Computed values

With PBE+D3(BJ), we obtain for tungsten tin sulfide (WSnS₄) [P3̄m1, No. 164] a formation energy per atom of -0.50 eV/atom.
Measurements on Mg3As2 (phase not stated) find a formation enthalpy of -88.8 kcal/mol (298 K). With PBE+D3, we obtain for trigonal trimagnesium diarsenide a formation energy per atom of -0.65 eV/atom.
Calculations on scandium thallium carbide (Sc₃TlC) [Pm3̄m, No. 221] with SCAN yield a formation energy per atom of -0.88 eV/atom.
With PET-OMat-S (machine-learned potential), we obtain for AlB₃N₄ [C2/m, No. 12] (remark: doubtful: it includes the strain energy of another functional's geometry) a formation energy per atom of -0.93 eV/atom.
Calculations on CdSiN₂ [P6̄m2, No. 187] with PBE+D3(BJ) yield a formation energy per atom of 0.98 eV/atom.
Calculations on boron monoarsenide (BAs) [P6₃/mmc, No. 194] with revTPSS (remark: doubtful: it includes the strain energy of another functional's geometry) yield a formation energy per atom of 0.40 eV/atom.
In the lab, MgAg (Pm-3m) shows a formation enthalpy of -37.6 kJ/mol (B2). Calculations on B2 MgAg [Pm-3m] with LAK (remark: doubtful: it includes the strain energy of another functional's geometry) yield a formation energy per atom of -0.08 eV/atom.
Calculations on SrFe2TiO6 [R3] with PBEsol yield a formation energy per atom of -2.20 eV/atom.
With PBEsol, we obtain for platinum digermanide (PtGe₂) [Pnnm, No. 58] a formation energy per atom of -0.39 eV/atom.
With PBE, we obtain for dysprosium iron silicide (DyFe₄Si₂) [Pmn2₁, No. 31] a formation energy per atom of -0.47 eV/atom.
With r2SCAN, we obtain for PbGeH₈ [Amm2, No. 38] (remark: doubtful: it includes the strain energy of another functional's geometry) a formation energy per atom of 0.27 eV/atom.
Calculations on intermetallic SrFePt [Imma, No. 74] with PBEsol yield a formation energy per atom of -0.25 eV/atom.
Calculations on Cs2FCl [R-3m] with LDA (remark: doubtful: it includes the strain energy of another functional's geometry) yield a formation energy per atom of -2.45 eV/atom.
Calculations on PdNi [P-6m2] with PBE yield a formation energy per atom of 0.10 eV/atom.
With vdW-DF-C09, we obtain for NaCl-type tin antimonide a formation energy per atom of -0.05 eV/atom.
Calculations on vanadium iron carbide (V₃Fe₃C₄) [Amm2, No. 38] with PBE yield a formation energy per atom of 0.19 eV/atom.